According to PBEsol, VWPd$_{2}$ [Cmmm] has a ρ(300 K) of 18 uOhm cm.